Crystal, Space group, System, Theory, Remark, Result
bare Ru(0001) surface, -, "methoxo(methyl)bis(methylcyclopentadienyl)hafnium adsorbed on a full inhibitor layer of ethanol (bound by EtOH → C2H5O* + ½ H2; 5.7 per nm²), 1.57 nm² supercell, gas pressure 10 Pa", transition-state theory on r²SCAN+rVV10, not checked against measurements; with estimated vibrations, "common logarithm of the fraction of sites occupied by the intact molecule at equilibrium at 250 °C, disregarding reactions -10.0"
MoO₂(NH₃)Cl₂* decomposition to MoO₂(NH₃)Cl* + Cl* over Mo/N-terminated β-Mo₂N(001), -, -, optB88-vdW//rev-vdW-DF2, this method puts whole depositions too far uphill, reaction energy with each species adsorbed separately 0.22 eV
gas-phase reaction WCl5 + SiH3OSiOSiH3 → W(SiCl(OSiH3)2)Cl4, -, "second reactant: a molecular model of a twofold Si, which is a silylene; surface modeled: silica", ωB97X-D3(BJ), "the new group bends back onto the metal, which a surface may not allow; the bond is only partly broken in the product", tungsten–chlorine distance across the broken bond in the product 2.73 Å; Mayer bond order of the broken W-Cl bond in the product 0.34; r(W–Si) for the bond formed in the product 2.49 Å; Mayer bond order between the newly bonded W and Si atoms in the product 0.88; r(Si–Cl) for the bond formed in the product 2.11 Å; Mayer bond order between the newly bonded Si and Cl atoms in the product 0.93
unsupported (0001) slab of corundum-type α-Ga₂O₃ (space group R3̄c) containing 6 cation layers, -, "H₂O adsorbed on both surfaces at 1 per 22 Å² each, indexed to lattice parameters 5.0, 5.0 and 13.4 Å", r²SCAN+rVV10, not checked against measurements, energy relative to the bulk β (C2/m) phase and free H2O at 0 K 119.9 meV per cation; energy of the crystal that it was cut from relative to the bulk β (C2/m) phase -1.3 meV per cation
"amorphous Si₃N₄ film surface with NH₂ and NH site densities of 4.3 and 4.3 nm⁻², respectively", -, "reaction N-H* + SiCl4 → N-SiCl3* + HCl, 1.16 nm² periodic slab model", ωB97M-V//r²SCAN+rVV10, not checked against measurements; its edge-sharing tetrahedra may be unusually reactive; one patch of a glass that a learned potential made; the adsorbed by-product has given its proton to another atom; the slab has a lower form, "final-state energy with products adsorbed, relative to reactants at infinite separation -1.90 eV; energy of desorption of the volatile product 1.26 eV"
"GaMe3 adsorbed on bare θ-TaN(0001), ending in Ta", -, "coverage 1.12 × 10¹⁴ cm⁻², molecular state", vdW-DF2, "the surface is metastable, as it has a lower form; at best metastable, as a reacted form is lower in r2SCAN+rVV10", shortest Ga-Ta bond length between adsorbate and surface 2.82 Å
amorphous In-Ga-Zn oxide (In:Ga:Zn = 1:4:1), -, "O atom (bonded to 2 In and 1 Ga; 3.99 Å from the defect) at an O vacancy holding one H (charge -1; as H on metal; the missing O was bonded to 1 In and 2 Ga; nearest metals Ga at 1.4 Å, In at 1.9 Å, Ga at 2.1 Å, In at 3.4 Å and Ga at 3.5 Å)", LAK on r²SCAN geometries, "such values missed their lab check; a learned potential made the glass; metals trap two of the electrons, and in HSE06 such forms are almost never as stable as charge +1", C_Q (e²qQ/h) of ¹⁷O 4.18 MHz
diamond cubic Si, Fd-3m, "interstitial N next to interstitial O, charge -1, atom: Si with 1 O at 1.64 Å, 1 N at 1.72 Å and 2 Si at 2.33 Å, 1.6 Å from the defect", HSE06 ΔSCF on r²SCAN geometries, such values missed their lab check; one k-point can split like atoms by about 0.3 eV; the frozen core may make Si's shifts 10 to 20% too large, Si 2p binding energy shift with respect to the pristine bulk 0.90 eV
the intermediate in the aqueous cleavage of the Si-N bond of Si(OH)3-NH2 (a cluster model of silicon nitride) by HF with H3O⁺, -, "3 further explicit waters, etchant at 1 mol/L, its parts already together, associative path; at this point: adduct", B3LYP-D4/C-PCM, -, Si–N(leaving group) distance 1.933 Å; Si–F distance to the incoming group 1.728 Å; new bond–leaving group bond angle 177 °
interstitially incorporated H close to where the HfO₂/SiO₂ stack meets a strained Si₀.₇₅Ge₀.₂₅(001) layer pseudomorphic to Si, -, "0.6 Å into the amorphous SiO2 from interface 4, the lower (001) face of Si0.75Ge0.25 against SiO2, bonded to 2 Si at charge +1, bonded to 1 Si at charge -1", TASK, one site in one model; a lower state of another sort isn't counted; its depth differs with its charge; the same calculation in HSE06 missed its lab check, "E(0/-1) − EV, with EV of Si₀.₇₅Ge₀.₂₅ 0.78 eV"
the gas-phase ligand exchange SiCl4 + SiH2I2 → SiCl3I + SiH2ClI, -, -, r²SCAN-D4//ωB97X-D3(BJ), not checked against measurements, activation enthalpy ΔH‡ at 298 K for the singlet pathway from isolated reactants 177.1 kJ mol⁻¹
"acetylacetone (enol) adsorbed on Si0.5Ge0.5(100)-(2×1), with one Cl on each dimer atom", -, "coverage 0.82 × 10¹⁴ cm⁻², molecular state", r²SCAN+rVV10, one random arrangement of the alloy, "d_min(C_ads···Cl_surf), nonbonded 3.19 Å"
"HNMe2 adsorbed on TiN(111), with a full layer of O in the places of the next N", -, "coverage 1.08 × 10¹⁴ cm⁻², molecular state", r²SCAN+rVV10, an idealized termination; a bond of the surface opens, shortest N-Ti bond length between adsorbate and surface 2.18 Å; largest C-N bond length change upon adsorption 0.024 Å; largest C-H bond length change upon adsorption -0.010 Å
t-phase ZrO₂ (P42/nmc) with 6.25% Cr (cation-site basis) and 1.56% compensating O vacancies (O-site basis), -, "stress-free, Zr₃₀Cr₂O₆₃ SQS supercell, one configuration", r²SCAN+rVV10, -, crystal density 5.961 g/cm^3; effective polar optical phonon frequency 206 cm⁻¹
amorphous hydrogenated silicon carbonitride (a-SiCN:H) containing 39 at.% hydrogen (Si₃₆N₂₂C₂₈H₅₄ model), -, "one H2O molecule, lowest-energy interstitial site of one cell, centre 2.08 Å from the nearest pristine host atom, shortest nonbonded contact H···H 1.69 Å", PBE0-D3(BJ) on r²SCAN+rVV10 geometries, "not checked against measurements; the glass is a bond-switching model; for the intact gas, which may also react with the glass", "incorporation energy E_inc (free-gas reference, negative means bound) -0.44 eV"
S in place of one Rh atom 1.2 Å below the Rh(110) surface, -, S relaxes off the site, BEEF-vdW on rescaled rev-vdW-DF2 geometries, the same calculation in rev-vdW-DF2 missed its lab check on pure metals, "reaction energy for substituting S for Rh, consuming H₂S(g) and releasing H₂(g) and Rh(s) -1.17 eV; segregation energy relative to the equivalent site 5.2 Å below the surface (negative if this site is favored) -2.10 eV"